{"formula": "NaCaBiBr6", "sg": "P-31c", "xc": "r2SCAN+rVV10", "electron mass m* in the basal (ab) plane [m0]": 1.9, "me*[001] [m0]": 6.1}
{"formula": "KNpF6", "sg": "P-31c", "xc": "r2SCAN shifted to the HSE06 gap", "RI at 589 nm (polarization ⊥ c)": 1.46, "RI at 589 nm (along c)": 1.48}
{"formula": "Hf6MnFe5", "sg": "Immm", "xc": "DFT (r2SCAN)", "lightness in the CIE L*a*b* color space": 77, "CIELAB a* (+ red, − green)": 4, "b*": 0.00, "CIELAB chroma": 4}
{"formula": "La2NiRhZn4", "sg": "Amm2", "xc": "DFT (r2SCAN)", "computed band gap [eV]": 0.00}